Simulation summary

Task: estimate the r2SCAN+rVV10 result for the reaction Hf(OiPr)4 → Hf(OiPr)3* + OiPr* (Hf(OiPr)4 = tetraisopropoxohafnium) on pristine Pt(111) (slab cell with a surface area of 1.67 nm²) (remark: the saddle may be that of another motion).
Answer: q_Bader of the reacting Pt atom at the transition state 0.26 e, q_Bader of the reacting Hf atom at the transition state 2.50 e and q_Bader of the reacting O atom at the transition state -1.01 e